Simulation summary

Crystal	Space group	Case	measured	Method	Remark	Work function [eV]
K	-	film with its surfaces parallel to the (110) planes, about 11 Å thick, with Pb for the outermost K	-	PBEsol+D3	-	4.33
vanadium molybdenum nitride (VMoN2)	P-6m2	(11-20) face, 7.1 Å film	-	LDA	-	4.34
tetragonal rutile VO2	-	(100) face, 11.4 Å film	VO2 (P21/c): work function = 4.81 eV	r2SCAN+rVV10	doubtful	5.80
hcp Cu	-	(0001) face, 6.2 Å film	Cu (phase not stated): work function = 4.48 eV (mean of literature values, surface cleanliness less certain)	PBEsol	-	4.90
211 MAX phase Zr2AlC	-	(11-20) face, 8.2 Å film	-	LDA	-	3.19
Fe3Co	Cmmm	(010) surface, 5.9 Å film	-	PBE	-	4.00
intermetallic CaBi2	Cmcm	(001) face, 4.5 Å film	-	AM05	-	3.47
HfTiS2Se2	Pm	2D sheet, 2 layers	-	PBE+D3(BJ)	-	5.50
intermetallic CoFe	-	film with its surfaces parallel to the (010) planes, about 10 Å thick ({110} on the underlying cubic axes)	-	PBE	-	4.91
HfNBr	-	neutral nitrogen-site vacancy (V_N) in a sheet, 24-atom cell	-	PW91	doubtful	3.64
hafnium zirconium nitride (HfZr2N3)	P-3m1	(10-10) face, 5.5 Å film	-	LDA	-	3.58
tantalum tin telluride (TaSnTe4)	P2/m	2D sheet, 1 layer	-	rVV10	-	5.20
CrCo2Si	Fm-3m	(110) surface, 7.9 Å film	-	optB88-vdW	-	4.69
simple cubic Ge	Pm-3m	(111) surface, 7.7 Å film	Ge (Fd-3m): work function = 4.8 eV (single crystal, (111) face, photoelectric)	PBEsol	-	4.69
B2 AuMg	Pm-3m	(110) face, 18.4 Å film	-	optB86b-vdW	-	4.21
hafnium platinum silicide (HfPtSi)	Pnma	(110) face, 8.3 Å film	-	PBE	-	4.16
In3GaSe3S	-	lead on the indium site (Pb_In) (next to 1 In, 1 S and 2 Se) in a sheet, 8.33% Pb	-	r2SCAN	-	5.00
niobium tungsten sulfide (NbWS4)	-	neutral niobium-site vacancy (V_Nb) in a sheet, 36-atom cell	-	LDA	-	6.05
platinum telluride (PtTe)	R-3m	(10-11) face, 10.1 Å film	-	PW91	-	4.69
titanium iridium silicide (TiIrSi2)	Pmn21	(100) face, 5.9 Å film	-	PBE	-	4.63
tungsten selenide (WSe2)	-	phosphorus on the selenium site (P_Se) in a sheet, under +1% of biaxial strain in its plane, 1 in 24	-	PBE	doubtful	5.23
HfNbCN	P3m1	(11-20) face, 7.7 Å film	-	PBEsol	-	3.91
GeAlAsSe	P4/mmm	(110) face, 5.5 Å film	-	PBE	-	4.46
ordered Mg0.5Zn0.5O	Cmmm	(100) face, 3.9 Å film	-	PBEsol	-	5.55
FeCo2	Cmcm	(001) surface, 6.1 Å film	-	PBEsol	-	5.13
TiTaGe2Si2	C2	(100) face, 8.5 Å film	-	PBEsol	-	4.38
Ge2Al2S5	P-3m1	2D sheet, 2 layers	-	LDA	doubtful	5.56
platinum nickel silicide (PtNiSi2)	Pmn21	(100) face, 5.3 Å film	-	RPBE	-	4.57
ZrV2CN2	P3m1	(11-20) face, 4.5 Å film	-	r2SCAN	-	3.50
intermetallic RuCuAl4	R-3m	(11-20) face, 8.2 Å film	-	PBE	-	4.54
D023 ZrAl3	I4/mmm	(100) surface, 6.0 Å film	ZrAl3 (phase not stated): work function = 3.31 eV (1400 K, approximate)	PBEsol	-	4.34
intermetallic CoNi2Al3	P-3m1	(10-10) face, 14.0 Å film	-	PBE	-	4.40